Calculated properties

Formula, System, Functional, Remark, Result
reaction Ru(tmm)(CO)3* + O* → Ru(CH2C(CH)CH2)(CO)3* + OH* on Ru(0001), tmm: trimethylenemethane, harmonic transition-state theory on RPBE//rev-vdW-DF2, -, "log₁₀(k1/s⁻¹), forward step, per site with θ = 1 for each adsorbed reactant, T = 200 °C -3.6; log₁₀(k1/s⁻¹), forward step, per site with θ = 1 for each adsorbed reactant, T = 300 °C -0.8; log₁₀(k1/s⁻¹), forward step, per site with θ = 1 for each adsorbed reactant, T = 400 °C 1.3"
dissociation of adsorbed cyclo[CCHCHCHCHCH] into cyclo[CCCHCHCHCH]* and H* on Mo(321), -, harmonic transition-state theory on RPBE//rev-vdW-DF2, -, "200 °C forward rate constant, log10(k/s⁻¹) 9.2; 300 °C forward rate constant, log10(k/s⁻¹) 10.0; 400 °C forward rate constant, log10(k/s⁻¹) 10.5; log10(k_rev/s⁻¹) at 300 °C, per site at unit coverages 3.5"
the reaction C2H5* → CH3* + CH2* on Ru/Si-terminated CsCl-type RuSi(110), -, harmonic transition-state theory on RPBE//rev-vdW-DF2, -, "200 °C forward rate constant, log10(k/s⁻¹) -8.6; 300 °C forward rate constant, log10(k/s⁻¹) -4.9; 400 °C forward rate constant, log10(k/s⁻¹) -2.3; log10(k_rev/s⁻¹) at 300 °C, per site at unit coverages 3.0"
surface decomposition of CH2C(CH)CH2* to CH2C(C)CH2* + H* on the Si termination of tetragonal-phase MoSi2(112), -, harmonic transition-state theory on optB88-vdW//rev-vdW-DF2, the same calculation in rev-vdW-DF2 missed its lab check on barriers, "200 °C forward rate constant, log10(k/s⁻¹) 2.0; 300 °C forward rate constant, log10(k/s⁻¹) 4.2; 400 °C forward rate constant, log10(k/s⁻¹) 5.6; log10(k_rev/s⁻¹) at 300 °C, per site at unit coverages 1.3"
reaction cyclo[C(CH2CH3)CH2CH2CHCH]* → EtCpH* + H* on Rh(111), EtCpH: 1-ethylcyclopentadiene, harmonic transition-state theory on RPBE//rev-vdW-DF2, -, "200 °C forward rate constant, log10(k/s⁻¹) 9.1; 300 °C forward rate constant, log10(k/s⁻¹) 9.8; 400 °C forward rate constant, log10(k/s⁻¹) 10.2; log10(k_rev/s⁻¹) at 300 °C, per site at unit coverages 6.8"
dissociation of adsorbed MoO2Cl2 into MoOCl2* and O* on Si-terminated Mo5Si3(110), -, harmonic transition-state theory on optB88-vdW//rev-vdW-DF2, "the same calculation in rev-vdW-DF2 missed its lab check on barriers; the saddle has no imaginary mode on a rigid slab; the barrier may be too low, as DFT didn't follow the whole path; it probably has a faster way to split", "200 °C forward rate constant, log10(k/s⁻¹) 11.1; 300 °C forward rate constant, log10(k/s⁻¹) 11.5; 400 °C forward rate constant, log10(k/s⁻¹) 11.7; log10(k_rev/s⁻¹) at 300 °C, per site at unit coverages 2.5; log10 of the reactive sticking probability at 300 °C 0.0"
reaction TaCp(CO)3* → TaCp(CO)2* + CO* on Al-terminated Al3Ta(110), -, harmonic transition-state theory on RPBE//rev-vdW-DF2, -, "200 °C forward rate constant, log10(k/s⁻¹) 3.3; 300 °C forward rate constant, log10(k/s⁻¹) 5.0; 400 °C forward rate constant, log10(k/s⁻¹) 6.3; log10(k_rev/s⁻¹) at 300 °C, per site at unit coverages 3.1"
decomposition of adsorbed Al(acac) to adsorbed Al and adsorbed acac on the (111) surface of nickel, acac: acetylacetonate, harmonic transition-state theory on optB88-vdW//rev-vdW-DF2, the same calculation in rev-vdW-DF2 missed its lab check on barriers, "200 °C forward rate constant, log10(k/s⁻¹) -7.4; 300 °C forward rate constant, log10(k/s⁻¹) -4.1; 400 °C forward rate constant, log10(k/s⁻¹) -1.8; log10(k_rev/s⁻¹) at 300 °C, per site at unit coverages 11.2"
the reaction cyclo[C(CH2CH3)(SiCl)CHCHCHCH]* → cyclo[C(CH2CH3)(Si)CHCHCHCH]* + Cl* on Ni/Si-terminated NiSi(111), -, harmonic transition-state theory on RPBE//rev-vdW-DF2, "the surface itself rearranges; the barrier may be too low, as DFT didn't follow the whole path", "200 °C forward rate constant, log10(k/s⁻¹) 5.6; 300 °C forward rate constant, log10(k/s⁻¹) 6.8; 400 °C forward rate constant, log10(k/s⁻¹) 7.7; log10(k_rev/s⁻¹) at 300 °C, per site at unit coverages 3.5"
the reaction AlH(N(CH3)2)* → AlH* + N(CH3)2* on Al/Ir-terminated IrAl(110), -, harmonic transition-state theory on optB88-vdW//rev-vdW-DF2, "the same calculation in rev-vdW-DF2 missed its lab check on barriers; a bond is so stretched that an adsorbate may be little more than its pieces; the barrier may be far too high, as the path may not begin at the reactant's lowest pose", "200 °C forward rate constant, log10(k/s⁻¹) -0.3; 300 °C forward rate constant, log10(k/s⁻¹) 1.7; 400 °C forward rate constant, log10(k/s⁻¹) 3.1"
elementary step Si2H6* + Cl* → SiH3SiH2* + HCl* on C49-phase TiSi2(021) with Si termination (axis order a < c < b), -, harmonic transition-state theory on rev-vdW-DF2, this method missed its lab check on barriers; DFT didn't follow the whole path, "log₁₀(k1/s⁻¹), forward step, per site with θ = 1 for each adsorbed reactant, T = 200 °C 4.2; log₁₀(k1/s⁻¹), forward step, per site with θ = 1 for each adsorbed reactant, T = 300 °C 5.7; log₁₀(k1/s⁻¹), forward step, per site with θ = 1 for each adsorbed reactant, T = 400 °C 6.7; log10(k_rev/s⁻¹) at 300 °C, per site at unit coverages 9.6"
reaction Ni(acac)2* → Ni(CH3C(O)CC(CH3)O)(acac)* + H* on Al/Ni-terminated NiAl(110) precovered with 2.4 CH3 per nm², "1.64 nm² cell, acac: acetylacetonate", harmonic transition-state theory on rev-vdW-DF2, "this method missed its lab check on clean surfaces' barriers; may be too fast, as any rise to the separated fragments isn't counted", "200 °C forward rate constant, log10(k/s⁻¹) -6.8; 300 °C forward rate constant, log10(k/s⁻¹) -3.6; 400 °C forward rate constant, log10(k/s⁻¹) -1.4"
the reaction SiH3N(CH3)2* → SiH2N(CH3)2* + H* on Si-terminated NiSi2(111), -, harmonic transition-state theory on RPBE//rev-vdW-DF2, "the reactant is unbound in this method, so this means little", "200 °C forward rate constant, log10(k/s⁻¹) 8.9; 300 °C forward rate constant, log10(k/s⁻¹) 9.4; 400 °C forward rate constant, log10(k/s⁻¹) 9.8"
reaction Ta(N(CH3)2)4(NH2)* → Ta(HN(CH3)2)(N(CH3)2)3(NH)* on N-terminated ε-TaN(10-11), -, harmonic transition-state theory on rev-vdW-DF2, this method missed its lab check on barriers, "200 °C forward rate constant, log10(k/s⁻¹) 2.7; 300 °C forward rate constant, log10(k/s⁻¹) 4.4; 400 °C forward rate constant, log10(k/s⁻¹) 5.6; base-10 logarithm of the reverse reaction rate constant in s⁻¹ at 300 °C 1.2"
CH3N(CH2)CH2O(ads) → CH3N(CH2)CH2(ads) + O(ads) on the Cu(111) surface, -, harmonic transition-state theory on RPBE//rev-vdW-DF2, no saddle was found on the path, "200 °C forward rate constant, log10(k/s⁻¹) 7.6; 300 °C forward rate constant, log10(k/s⁻¹) 8.7; 400 °C forward rate constant, log10(k/s⁻¹) 9.5; log10(k_rev/s⁻¹) at 300 °C, per site at unit coverages 13.1"
reaction MoO* → Mo* + O* on Mo/N-terminated β-Mo2N(001), -, harmonic transition-state theory on optB88-vdW//rev-vdW-DF2, the same calculation in rev-vdW-DF2 missed its lab check on barriers; the saddle has no imaginary mode on a rigid slab, "200 °C forward rate constant, log10(k/s⁻¹) 1.2; 300 °C forward rate constant, log10(k/s⁻¹) 3.3; 400 °C forward rate constant, log10(k/s⁻¹) 4.8; log10(k_rev/s⁻¹) at 300 °C, per site at unit coverages 9.4"
elementary step CCCHCO* + * → CHCC* + CO* on Co(0001), -, harmonic transition-state theory on optB88-vdW//rev-vdW-DF2, the same calculation in rev-vdW-DF2 missed its lab check on barriers, "200 °C forward rate constant, log10(k/s⁻¹) 8.2; 300 °C forward rate constant, log10(k/s⁻¹) 9.2; 400 °C forward rate constant, log10(k/s⁻¹) 9.9; log10(k_rev/s⁻¹) at 300 °C, per site at unit coverages 4.7"
reaction RhCl3* → RhCl2* + Cl* on Si-terminated MnP-type RhSi(011) (axes b < a < c) precovered with 3.8 N(CH3)2 per nm², surface cell area 1.58 nm², harmonic transition-state theory on RPBE//rev-vdW-DF2, "the layer rearranges into a higher form than its reference, and a lower one may exist; an adsorbed state may be short-lived; it may split as it lands; may be too fast, as any rise to the separated fragments isn't counted", "200 °C forward rate constant, log10(k/s⁻¹) 8.9; 300 °C forward rate constant, log10(k/s⁻¹) 9.6; 400 °C forward rate constant, log10(k/s⁻¹) 10.0"
fragmentation of adsorbed CH3N(CH)CH3 into N(CH3)2 and CH adspecies on Al-terminated Al3Ti(110), -, harmonic transition-state theory on r2SCAN+rVV10//rev-vdW-DF2, the same calculation in rev-vdW-DF2 missed its lab check on barriers, "200 °C forward rate constant, log10(k/s⁻¹) 7.2; 300 °C forward rate constant, log10(k/s⁻¹) 8.3; 400 °C forward rate constant, log10(k/s⁻¹) 9.1; log10(k_rev/s⁻¹) at 300 °C, per site at unit coverages -0.2"
elementary step CCHCH2CCCHCHC* + * → CCH2CHC* + CCHCHC* on Ir(111), -, harmonic transition-state theory on r2SCAN+rVV10//rev-vdW-DF2, the same calculation in rev-vdW-DF2 missed its lab check on barriers, "200 °C forward rate constant, log10(k/s⁻¹) -2.9; 300 °C forward rate constant, log10(k/s⁻¹) -0.1; 400 °C forward rate constant, log10(k/s⁻¹) 1.9; log10(k_rev/s⁻¹) at 300 °C, per site at unit coverages -2.4"
surface decomposition of Al(CH3)2Cl2* to Al(CH3)2Cl* + Cl* on the Al termination of θ-CuAl2(001), -, harmonic transition-state theory on RPBE//rev-vdW-DF2, -, "200 °C forward rate constant, log10(k/s⁻¹) 10.9; 300 °C forward rate constant, log10(k/s⁻¹) 11.2; 400 °C forward rate constant, log10(k/s⁻¹) 11.4; log10(k_rev/s⁻¹) at 300 °C, per site at unit coverages 9.4"
Rh(CH3CH(CH2)CH3)Cl2* → RhCl2* + CH3CH(CH2)CH3* on the Al/Rh-terminated RhAl(110) surface, -, harmonic transition-state theory on optB88-vdW//rev-vdW-DF2, the same calculation in rev-vdW-DF2 missed its lab check on barriers, "200 °C forward rate constant, log10(k/s⁻¹) 4.9; 300 °C forward rate constant, log10(k/s⁻¹) 6.3; 400 °C forward rate constant, log10(k/s⁻¹) 7.3; log10(k_rev/s⁻¹) at 300 °C, per site at unit coverages 4.5"
the reaction CO2* → CO* + O* on Al-terminated RuAl(100), -, harmonic transition-state theory on optB88-vdW//rev-vdW-DF2, the same calculation in rev-vdW-DF2 missed its lab check on barriers, "200 °C forward rate constant, log10(k/s⁻¹) 4.8; 300 °C forward rate constant, log10(k/s⁻¹) 6.3; 400 °C forward rate constant, log10(k/s⁻¹) 7.4; log10(k_rev/s⁻¹) at 300 °C, per site at unit coverages 6.4; log10 of the reactive sticking probability at 300 °C 0.0"
dissociation of CNH2* into NH2* and C* on Ni-terminated δ-Ni2Si(100) (lattice parameters b < a < c), -, harmonic transition-state theory on RPBE//rev-vdW-DF2, the surface itself rearranges, "200 °C forward rate constant, log10(k/s⁻¹) -1.0; 300 °C forward rate constant, log10(k/s⁻¹) 1.5; 400 °C forward rate constant, log10(k/s⁻¹) 3.2; log10(k_rev/s⁻¹) at 300 °C, per site at unit coverages 0.9"